Experimentally, RuS2 (Pa-3) at ambient pressure has a smallest direct gap of 1.85 eV.
Q: What does DFT-HSE06 give for laurite (RuS$_2$) (at p = 9 GPa)?
A: The computed smallest direct gap is 2.187 eV.

Experiment gives VO2 (low-temperature phase, P21/c) at ambient pressure a highest zone-centre phonon of 710 cm⁻¹ (infrared-active, E perpendicular to a_m, infrared spectroscopy).
Q: What does SevenNet-l3i5 (machine-learned potential) give for VO$_2$(R) (at p = 2.5 GPa) (remark: without LO-TO splitting)?
A: The highest zone-center phonon frequency is 721 cm⁻¹.

Task: estimate the SCAN result for RbNa$_2$BN$_2$ (I4/mmm).
Answer: mean electron effective mass 0.41 electron masses

Q: What does PET-MAD-S 1.6 (machine-learned potential) give for CdCu$_4$S$_4$Se (R3m)?
A: The shear modulus (Hill average) is 16.87 GPa, the Young's modulus (Hill average) is 47.24 GPa, the elastic constant C11 is 98.37 GPa, the elastic constant C12 is 68.76 GPa, the elastic constant C13 is 62.47 GPa and the elastic constant C33 is 126.2 GPa.

Task: estimate the HISS result for full-Heusler ScCo$_2$Sn (remark: doubtful).
Answer: lowest optical phonon at the zone centre (negative if imaginary) 159.9 cm⁻¹

Task: estimate the r2SCAN+D3(BJ)-ATM result for TiMo$_2$Zr$_6$N$_3$ (C2/m).
Answer: density of states within about 0.4 eV of the Fermi level 0.658 states/eV per atom and energy of mixing from MoZr2N and TiZr2N in the Immm structure -18.68 meV/atom

Task: estimate the PBEsol+DMFT result for NiAl (Pmmn).
Answer: largest lasting moment of a d shell in the paramagnet 0.062 μB, largest instantaneous moment of a d shell 0.958 μB and mass enhancement of the quasiparticles 1.220

Q: What does MS-PBEl give for WNbC$_2$ (Amm2)?
A: The density of states within about 0.2 eV of the Fermi level is 0.602 states/eV per atom.

Task: estimate the PET-OMat-S (machine-learned potential) result for Cd2SSe (Cm).
Answer: formation energy -0.6 eV per atom

When CuGaTe2 (I-42d) is measured, the band gap is 1.24 eV (300 K, p-type).
Q: What does RS-DDH give for chalcopyrite CuGaTe$_2$?
A: The computed band gap is 1.0 eV.

Q: What does DFT-PBEsol give for Ga2SiS (I-42d)?
A: The shear modulus (Hill average) is 37.01 GPa, the Young's modulus (Hill average) is 93.72 GPa, the elastic constant C11 is 98.46 GPa, the elastic constant C12 is 54.01 GPa, the elastic constant C13 is 48.27 GPa and the elastic constant C33 is 102.8 GPa.

Q: What does DFT-HSE06 give for PtPbBiO6 (P312) (+2.4% biaxial strain in the (0001) plane)?
A: The computed band gap is 0.0 eV.

Q: What does r2SCAN+rVV10 give for CaCd$_2$Zn$_2$Te$_5$ (R3m) (uniaxially strained by -0.75% along [0001])?
A: The volume is 33 Å³ per atom.

Task: estimate the DFT-r2SCAN result for KAg2AlF6 (Fm-3m).
Answer: formation energy -2.5 eV per atom

Task: estimate the optB88-vdW result for ZrRuNiIn (F$\bar{4}$3m).
Answer: density of states within about 0.2 eV of the Fermi level 0.758 states/eV per atom and mean Fermi velocity 3.525 10⁵ m/s

Task: estimate the N12 result for In2AlBAs4 (Amm2) (+0.75% biaxial strain in the (001) plane).
Answer: lowest optical phonon at the zone centre (negative if imaginary) 47.39 cm⁻¹

As measured, unstrained Bi2Se3 (tetradymite type, R-3m) has a band gap of 0.28 eV.
Q: What does LDA (VWN) give for paraguanajuatite (Bi$_2$Se$_3$) (-4.5% uniaxial deformation along [0001], cell otherwise fixed)?
A: The computed band gap is 0.0 eV.

Q: What does HSE06+D3(BJ) give for Ta$_2$Se (P4/nmm) (uniaxially strained by +0.8% along [100]) (remark: without LO-TO splitting)?
A: The highest zone-center phonon frequency is 233 cm⁻¹.

Q: What does DFT-r2SCAN give for Pt$_2$AuHg$_3$ (P4/mmm) (at p = 3 GPa)?
A: The lattice constant a is 2.979 Å, the lattice constant c is 12.07 Å, the density is 18.43 g/cm³, the mean distance to the nearest neighbour is 2.887 Å and the mean distance from the Hg site to its 12 nearest neighbours is 2.935 Å.

Q: What does DFT-PBEsol give for Na$_2$GeCl$_4$ (Cmmm)?
A: The formation energy is -1.4 eV per atom.

Task: estimate the HLE17 result for MgPb$_3$SeTe$_3$ (R3m).
Answer: hole mass (harmonic mean over directions) 0.688 m_e

Task: estimate the DFT-PBEsol result for HfSi$_3$C$_4$ (P$\bar{4}$m2) (remark: doubtful).
Answer: static dielectric constant 14

Q: What does SCAN give for MgIrNi$_2$C (P4/mmm)?
A: The density of states within about 0.2 eV of the Fermi level is 0.510 states/eV per atom.

Task: estimate the vdW-DF2 result for CsNbO3 (R3m).
Answer: hole mass (harmonic mean over directions) 2.536 m_e